When a (100)-oriented Sc3Pd2 surface in No. 127 (3.6 Å film) is calculated with MS1 (remark: doubtful: it includes the strain energy of another functional's geometry), the surface energy σ is 1.54 J m⁻².
When a (110)-oriented half-Heusler ZrPdGe surface in No. 216 (6.5 Å film) is calculated with HSE06 (remark: doubtful), the work function is 4.01 eV.
When a (010)-oriented IrSbS surface in No. 29 (18.1 Å film) is calculated with PBEsol, the surface energy σ is 1.67 J m⁻².
When a (11-20)-oriented IrCu3 surface in No. 166 (5.2 Å film) is calculated with r2SCAN+SOC (remark: doubtful), the DOS within ~0.2 eV of EF is 0.719 states/eV per atom.
When a lanthanum-on-strontium substitution in SrAgCu2Sb2 in No. 164 (1 in 4) is calculated with r2SCAN+D3(BJ)+SOC, the DOS within ~0.4 eV of EF is 0.373 states/eV per atom.
We ran N12 on a (11-20)-oriented ordered Hg0.25Zn0.75Se surface in No. 156 (8.1 Å film) and found that its calculated direct band gap is 1.592 eV.
We ran HSE06 on RbAgCdSe2 in No. 119 and found that its elastic stiffness constant C44 is 6.13 GPa, its Poisson's ratio (Hill) is 0.310, its longitudinal sound velocity vl (polycrystalline) is 2.638 km s⁻¹, its isotropic aggregate VS is 1.383 km s⁻¹ and its Debye temperature from elastic constants is 151.2 K.
When a lithium-on-copper substitution in TiNb3Co7Cu in No. 160 (1 in 4) is calculated with PBEsol, the DOS within ~0.4 eV of EF is 1.410 states/eV per atom.
When a (001)-oriented Au2Ag8In surface in No. 12 (18.7 Å film) is calculated with HSE06, the work function is 4.17 eV.
We ran r2SCAN on a (11-20)-oriented Zr2AlC surface in No. 166 (8.2 Å film) and found that its ⟨dNN⟩ is 2.383 Å, its film thickness (nucleus to nucleus) is 6.492 Å and its separation of the closest pair of atoms is 2.171 Å.
We ran PBEsol on the (11-20) surface of TiPo in P63/mmc (9.3 Å film) and found that its DOS within ~0.4 eV of EF is 1.189 states/eV per atom.
When Sb substituting for Pt (site 2 of 3) in PtS in P42/m (1 in 16) is calculated with PET-OMAD-S (machine-learned potential), the ΔE_sub is 0.93 eV.
When a (001)-oriented Sr2Pt2Al3 surface in No. 12 (19.4 Å film) is calculated with HISS (remark: doubtful: it includes the strain energy of another functional's geometry), the surface energy σ is 1.06 J m⁻².
We ran SOGGA11 on a cadmium-on-indium substitution in Cu5In in No. 189 (1 in 6) and found that its DOS within ~0.4 eV of EF is 0.273 states/eV per atom.
When a neutral phosphorus-on-palladium antisite in LaPd4P2 in No. 136 (28-atom cell, from the pure elements) is calculated with PET-OMAD-S (machine-learned potential), the energy of formation is 0.91 eV.
When Ir in No. 166 is calculated with vdW-DF-C09, the calculated band gap is 0.00 eV. As measured, Ir (fcc, Fm-3m) has a band gap of 0 eV (a metal, no gap).
We ran r2SCAN on TiRu3RhAl3 in No. 99 and found that its average volume per atom is 13.6 Å^3/atom.
We ran PET-MAD-S 1.6 (machine-learned potential) on Sr2La2MgIn3 in R3m and found that its bulk modulus B is 37 GPa.
When a bismuth-on-platinum substitution in moncheite (PtTe2) (1 in 9) is calculated with r2SCAN-L (remark: doubtful), the DOS within ~0.4 eV of EF is 0.397 states/eV per atom.
We ran AM05 on a chlorine-on-oxygen substitution in a sheet of NiO2 (1 in 24) and found that its calculated width of the largest electronic gap close to EF is 0.834 eV and its calculated HOMO-LUMO energy gap ΔEHL is 0.000 eV.
When a (100)-oriented Ti2RuB2 surface in No. 127 (11.6 Å film) is calculated with r2SCAN, the surface energy σ is 3.71 J m⁻².
We ran HSE06 on SrPd2Bi2 in No. 2 and found that its DOS within ~0.4 eV of EF is 0.384 states/eV per atom.
We ran r2SCAN on Zr substituting for Hf in Hf2Ti3Si4 in P21/c (1 in 8) and found that its a-axis length is 6.787 Å, its b-axis lattice constant is 6.779 Å, its c is 6.599 Å, its average nearest-neighbor distance at the 7-coordinate dopant site is 2.816 Å and its lattice volume change on a per-atom basis is 0.251 %.
We ran PBEsol on a (100)-oriented film of CaCu9Cd2 (about 8 Å thick, with Hg for the outermost Cd) and found that its ⟨dNN⟩ is 2.516 Å, its thickness between the outermost atoms is 6.991 Å and its shortest interatomic distance between a substituted site and the remainder of the film is 2.840 Å.
We ran HSE06 on a (001)-oriented Y5GeTe4 surface in No. 87 (6.0 Å film) (remark: doubtful: it includes the strain energy of another functional's geometry) and found that its surface energy σ is 0.44 J m⁻².
We ran r2SCAN on a neutral rhodium-site vacancy in Rh2Pt in No. 139 (27-atom cell) and found that its DOS within ~0.4 eV of EF is 1.391 states/eV per atom.
When Ge5Si7 in No. 115 is calculated with r2SCAN, the calculated width of the largest electronic gap close to EF is 0.620 eV and the calculated HOMO-LUMO energy gap ΔEHL is 0.620 eV.
We ran rev-vdW-DF2 on Ni5AlS2 in No. 139 and found that its average volume per atom is 13.5 Å^3/atom.
When Mn2CrCGe in No. 140 is calculated with PBEsol+DMFT, the largest screened d-shell local moment in the paramagnetic phase is 1.075 μB, the largest unscreened (instantaneous) d-shell local moment is 2.173 μB and the ratio of the quasiparticle effective mass to the band mass is 2.449.
When ordered Sc2Ga2.5Al0.5 in No. 83 is calculated with PBEsol, the DOS within ~0.4 eV of EF is 0.485 states/eV per atom.
When S substituting for Se in NpOSe in P4/nmm (1 in 8) is calculated with MACE-MPA-0 (machine-learned potential), the ΔE_sub is -0.12 eV.
When a neutral sulfur-site vacancy (site 4 of 4) in ordered Mg0.4Zn0.6S0.8Se0.2 in No. 8 (30-atom cell) is calculated with HSE06, the calculated width of the largest electronic gap close to EF is 2.559 eV and the calculated HOMO-LUMO energy gap ΔEHL is 2.559 eV.